formula & space group & case & method & remark & formation enthalpy [eV] \\
\hline
InGaAl4Sb6 & No. 6 & neutral vacancy on the gallium sublattice, 48-atom cell, from the pure elements & PBEsol & doubtful & 2.0 \\
CaPd3S4 & Pm-3n & neutral Pd vacancy, 32-atom cell, from the pure elements & PBEsol & - & 2.4 \\
Sr$_{2}$Ir$_{2}$GaSi & P4mm, no. 99 & neutral Ir vacancy defect (v$_{\mathrm{Ir}}$), 24 atoms per supercell, pure elements as reference & HSE06 & doubtful: it includes the strain energy of another functional's geometry & 2.1 \\
SrIn5 & F-43m & neutral Sr vacancy, 24-atom cell, In-rich & PET-OMat-S (machine-learned potential) & - & 0.8 \\
Na$_{2}$LiRhCl$_{6}$ & R3, no. 146 & neutral Na vacancy defect (v$_{\mathrm{Na}}$) (site 1 of 2), 30 atoms per supercell, pure elements as reference & optB88-vdW & doubtful: it includes the strain energy of another functional's geometry & 4.2 \\
Sr$_{2}$Rh$_{4}$GeSb$_{3}$ & P$\bar{4}$m2, no. 115 & neutral Rh vacancy defect (v$_{\mathrm{Rh}}$) (site 1 of 3), 30 atoms per supercell, pure elements as reference & SCAN+rVV10 & doubtful: it includes the strain energy of another functional's geometry & 1.2 \\
AgGaSe2 & P-4m2 & neutral Ag-on-Se antisite, 32-atom cell, from the pure elements & r2SCAN & - & 2.8 \\
Ti$_{4}$Ir$_{7}$Ge$_{6}$ & Im$\bar{3}$m, no. 229 & neutral Ge-on-Ti antisite defect (Ge$_{\mathrm{Ti}}$), 34 atoms per supercell, pure elements as reference & PET-OMat-S (machine-learned potential) & - & 2.4 \\
Ti$_{4}$SiC$_{2}$Sb & P$\bar{6}$m2, no. 187 & neutral Si-on-C antisite defect (Si$_{\mathrm{C}}$), 32 atoms per supercell, pure elements as reference & LDA & doubtful: it includes the strain energy of another functional's geometry & 2.4 \\
Sn$_{3}$GeSi$_{2}$ & Cm, no. 8 & neutral Sn vacancy defect (v$_{\mathrm{Sn}}$) (site 3 of 6), 36 atoms per supercell, pure elements as reference & r2SCAN & doubtful & 2.1 \\
RuCu$_{5}$ & C2/m, no. 12 & neutral interstitial C atom (C$_{\mathrm{i}}$), 30-atom simulation cell, Ru-rich chemical potentials & vdW-DF3-opt1 & doubtful: it includes the strain energy of another functional's geometry & 1.3 \\
HfSnO$_{4}$ & I$\bar{4}$m2, no. 119 & neutral Sn vacancy defect (v$_{\mathrm{Sn}}$), 30 atoms per supercell, pure elements as reference & PBEsol & - & 12.2 \\